{"formula": "amorphous InGaZnO4 (cooled at 3 K/ps)", "case": "O atom (bonded to 2 Ga and 2 Zn at 1.87 to 2.13 Å), defect-free, quenched sample 2", "xc": "r2SCAN with semicore states", "remark": "such values missed their lab check; a learned potential made the glass", "oxygen-17 quadrupolar coupling C_Q [MHz]": -2.98}